At the EAM (force field) level, Zr4Co [Ibam, No. 72] (remark: without LO-TO splitting) shows an ω_max(Γ) of 251 1/cm.
According to r2SCAN-L, CaAl2As2 [R-3m] (+3.6% shear strain between [1-100] and [11-20]) has a strain energy E_s of 4.826 meV atom⁻¹ and a shear stress τ of 1.801 GPa.
According to DFT-PBEsol, RuFe3Cd4 [P4/mmm, No. 123] has a DOS within ~0.2 eV of E_F of 0.833 states/eV per atom, a spin polarization near E_F of -61.16 % and a maximum local spin moment of 2.648 μ_B.
At the MACE-MPA-0 (machine-learned potential) level, PtCoO2 [R-3m] (-2% uniaxial strain along [1-100]) shows a strain energy E_s of 2.047 meV atom⁻¹ and a σ_uniaxial (tensile > 0) of -3.155 GPa.
At the DFT-PBEsol level, Na2PdO3 [C2/m, No. 12] shows an isotropic shear modulus μ (Hill approximation) of 57.53 GPa, a Hill-averaged Young's modulus of 145.2 GPa, a polycrystalline Poisson's ratio ν (Hill average) of 0.262, an aggregate compressional wave velocity V_P of 5.963 km s⁻¹ and a polycrystalline shear wave velocity of 3.387 km s⁻¹.
At the GW (G₀W₀@PBE) level, C18H10Cl2 [P-1, No. 2] shows a computed direct band gap of 2.624 eV.
At the DFT-HSE06 level, Rh4CuAl5 [P4/mmm, No. 123] ((001)-plane biaxial strain: +1.2%) shows a computed E_gap of 0.00 eV.
At the vdW-DF2 level, Ni5Cu [P-6m2, No. 187] ((0001)-plane biaxial strain: +0.75%) shows a total magnetic moment per atom of 0.42 μ_B/atom.